* Rb2MgCdCl6 in R-3m: r2SCAN+rVV10 in-plane (ab) electron effective mass 0.42 m_e, effective electron mass in the c direction 0.96 m_e
* cesium potassium palladium fluoride (CsK<sub>2</sub>PdF<sub>5</sub>) in P4/mbm: DFT (r2SCAN) effective electron mass in the c direction 8.0 m_e
* K3CeNb2O8 in P-3m1: r2SCAN+U in-plane (ab) electron effective mass 1.4 m_e, effective electron mass in the c direction 2.5 m_e
* C<sub>21</sub>H<sub>15</sub>BiO<sub>6</sub> in R3: r2SCAN+rVV10 in-plane (ab) electron effective mass 26 m_e, effective electron mass in the c direction 1.7 m_e
* Mg<sub>2</sub>CdIO<sub>6</sub> in R3: DFT (r2SCAN) in-plane (ab) electron effective mass 0.86 m_e, effective electron mass in the c direction 2.3 m_e
* Sr-Mn-Sn compound SrMnSn in P4/nmm: DFT (r2SCAN) in-plane (ab) electron effective mass 0.25 m_e, effective electron mass in the c direction 1.6 m_e
* gadolinium scandium oxide (Gd<sub>3</sub>ScO<sub>6</sub>) in R-3: DFT (r2SCAN) in-plane (ab) electron effective mass 0.97 m_e, effective electron mass in the c direction 0.82 m_e
* rubidium lithium tungsten bromide (RbLiWBr<sub>6</sub>) in C2/c: r2SCAN+U+rVV10 effective mass of electrons along the crystallographic a axis 2.0 m_e, electron effective mass along the b axis 3.9 m_e
* AgMgUS4 in Imma: DFT (r2SCAN) effective electron mass in the c direction 3.2 m_e, effective mass of electrons along the crystallographic a axis 4.1 m_e, electron effective mass along the b axis 49 m_e
* AsI in C2/m: r2SCAN+rVV10 electron effective mass along the b axis 0.13 m_e, effective mass of electrons along the crystallographic a axis 0.32 m_e, m<sub>e</sub>* (⊥ ab) 2.8 m_e
* FrNa2Be6(BO3)5 in C2: DFT (r2SCAN) electron effective mass along the b axis 0.48 m_e, electron effective mass m<sub>e</sub>* at 5° from the (001) normal 0.56 m_e, electron mass 5° off the a-axis 0.58 m_e
* Sb2O2(Se2O5)(SeO3)2 in Pc: DFT (r2SCAN) conduction-band effective mass 9° off the bc-plane normal 1.1 m_e, electron effective mass along the b axis 1.5 m_e, effective mass of electrons at an angle of 9° to the crystallographic c axis 3.0 m_e
* cesium titanium phosphide (Cs<sub>2</sub>TiP<sub>2</sub>) in Ibam: r2SCAN+rVV10 effective electron mass in the c direction 0.50 m_e, effective mass of electrons along the crystallographic a axis 2.1 m_e, electron effective mass along the b axis 3.6 m_e
* CuSeO4 in Pnma: DFT (r2SCAN) electron effective mass along the b axis 9.4 m_e, effective electron mass in the c direction 11 m_e, effective mass of electrons along the crystallographic a axis 21 m_e
* barium manganese chloride (BaMnCl<sub>6</sub>) in C2/c: r2SCAN+U+rVV10 electron effective mass along the b axis 1.2 m_e, effective electron mass in the c direction 1.4 m_e, effective mass of electrons along the crystallographic a axis 3.6 m_e
* Np<sub>2</sub>NCl<sub>3</sub> in C2/m: DFT (r2SCAN) electron effective mass along the b axis 2.3 m_e, m<sub>e</sub>* (2° from [10−1]) 3.7 m_e, electron effective mass m<sub>e</sub>* at 22° from the (001) normal 10 m_e
* NdTeCl in P4/nmm: r2SCAN+rVV10 in-plane (ab) electron effective mass 0.30 m_e, effective electron mass in the c direction 0.81 m_e
* Rb<sub>2</sub>BrF<sub>7</sub> in C2/c: DFT (r2SCAN) electron effective mass along the b axis 3.5 m_e, effective mass of electrons at an angle of 2° to the crystallographic c axis 19 m_e
* Y2MnGe4O12 in Cmme: r2SCAN+U effective electron mass in the c direction 0.42 m_e, effective mass of electrons along the crystallographic a axis 0.42 m_e, electron effective mass along the b axis 0.43 m_e
* Sr3SmRhO6 in R-3c: DFT (r2SCAN) in-plane (ab) electron effective mass 5.2 m_e, effective electron mass in the c direction 2.9 m_e
* Na2AgAlP2 in Ibam: DFT (r2SCAN) effective electron mass in the c direction 0.17 m_e, electron effective mass along the b axis 0.20 m_e, effective mass of electrons along the crystallographic a axis 0.26 m_e
* calcium bismuth cobalt oxide (CaBiCoO<sub>5</sub>) in P2<sub>1</sub>/c: r2SCAN+U m<sub>e</sub>* (6° from [101]) 1.1 m_e, electron effective mass along the b axis 1.5 m_e, m<sub>e</sub>* (15° from [10−1]) 1.7 m_e
* C<sub>28</sub>H<sub>38</sub>Br<sub>2</sub>Cu<sub>2</sub>N<sub>2</sub>P<sub>2</sub>PtS<sub>2</sub> in P-1: r2SCAN+rVV10 electron mass 2° off the a-axis 1.3 m_e, electron effective mass at 5° from the normal to the ac plane 2.8 m_e, electron effective mass m<sub>e</sub>* at 7° from the (001) normal 21 m_e
* thallium copper hafnium sulfide (Tl<sub>2</sub>Cu<sub>2</sub>HfS<sub>4</sub>) in C2/m: DFT (r2SCAN) electron effective mass along the b axis 0.33 m_e, effective mass of electrons at an angle of 10° to the crystallographic c axis 0.57 m_e, conduction-band effective mass 10° off the bc-plane normal 0.72 m_e